Q: What does r²SCAN+U and HSE06 give for melilite-type Sr2CoGe2O7?
A: The εs is 9.

Task: estimate the r²SCAN + SOC result for Cu2HgGeTe2Se2 (C2) (remark: The undoped crystal's own electrons and holes change the coefficient by 10 μV/K or more up to 10¹⁹ per cm³ at 300 K, up to 10²⁰ at 600 K and up to 10²⁰ at 900 K, and the second set's often at heavier doping and lower temperature too. Those values, of which some even have their sign reversed, hang on the overlap, and on giving electrons and holes the same relaxation time. r2SCAN can close a real gap. HSE06 gives these bands a gap of 0.34 eV).
Answer: undoped Seebeck coefficient α at 300 K (scattering rate ∝ DOS) -91 uV/K, undoped Seebeck coefficient α at 600 K (scattering rate ∝ DOS) -93 uV/K and undoped Seebeck coefficient α at 900 K (scattering rate ∝ DOS) -88 uV/K

Q: What does r2SCAN meta-GGA give for RbAsO2 (Pbcm)?
A: The average on-site force constant of Rb is 44 N/m, the average on-site force constant of As is 404 N/m and the average on-site force constant of O is 204 N/m.

Q: What does r²SCAN+rVV10 give for NbS2Cl2 (C2/m) (at T = 600 K)?
A: The third-order anharmonic force in classically sampled thermal configurations as a percent of the harmonic force is 21, the four-phonon scattering as a percentage of all scattering of heat-carrying phonons is 11 and the percent of lattice heat conduction due to interband phonon tunneling is 5.

Task: estimate the r²SCAN+U result for double perovskite Ca2FeOsO6 (remark: without LO-TO splitting).
Answer: top zone-centre optical mode 754 1/cm

Task: estimate the r²SCAN+U result for Ni2MnGeO6 (R3).
Answer: 1D u_rms(Ni) at 298 K 0.059 Å, 1D u_rms(Mn) at 298 K 0.051 Å, 1D u_rms(Ge) at 298 K 0.054 Å and 1D u_rms(O) at 298 K 0.064 Å

Q: What does r2SCAN meta-GGA give for Cs4CaMg3F12 (R-3m) (at 300 K)?
A: The frequency ω at which the normalized cumulative κL of 100 nm grains reaches 50% is 47 1/cm and the frequency ω at which the normalized cumulative κL of 100 nm grains reaches 90% is 241 1/cm.

Q: What does r2SCAN meta-GGA give for iridium silicide (Ir3Si) (I4/mcm)?
A: The coefficient of thermal expansion (CTE) in the a direction at 300 K is 8.3 ×10⁻⁶ K⁻¹, the linear thermal expansion coefficient αb at 300 K is 8.3 ×10⁻⁶ K⁻¹ and the c-axis CTE at 300 K is 5.4 ×10⁻⁶ K⁻¹.